Ba2PdZnAl6 in R-3m, #166 | r2SCAN | average Ba Bader charge 1.18 e | average Pd Bader charge -3.59 e | average Zn Bader charge -0.89 e | average Al Bader charge 0.36 e
V2S3 in P21/m, #11 | r2SCAN | rate of change of the band gap with pressure -0.3 meV/GPa | calculated derivative of the band gap with respect to ln V 0.03 eV | calculated change in the smallest direct energy gap per unit volumetric strain 0.03 eV | logarithmic volume derivative of the magnetic moment 0.51 | hydrostatic bulk modulus 73.1 GPa
Sr2Ru7B8 in P42/m, #84 | r2SCAN | Ru 4d electron count per atom (filled states) 7.3 | centroid of the occupied Ru 4d PDOS (EF = 0) -2.91 eV | B 2p electron count per atom (filled states) 2.4 | centroid of the occupied B 2p PDOS (EF = 0) -4.58 eV
VO2(M) | HSE06 | calculated lowest direct bandgap 2.15 eV
LaCu6P2 in P4/mmm, #123 | r2SCAN | La 5d electron count per atom (filled states) 2.2 | centroid of the occupied La 5d PDOS (EF = 0) -3.19 eV | La 4f electron count per atom (filled states) 0.2 | centroid of the occupied La 4f PDOS (EF = 0) -1.98 eV | Cu 3d electron count per atom (filled states) 9.8 | centroid of the occupied Cu 3d PDOS (EF = 0) -3.19 eV
FeIr in Cm, #8, 193Ir Mössbauer resonance | r2SCAN | mean isomer shift δ with respect to metallic iridium 0.59 mm/s
K3LuAs2 in Ibam, #72 | r2SCAN+rVV10 | effective mass of electrons 0.35 m0
Ca2Pd2Al3 in C2/m | r2SCAN | CIELAB lightness L* 78 | color coordinate a* 3 | CIELAB b* 6 | C* (CIELAB color) 6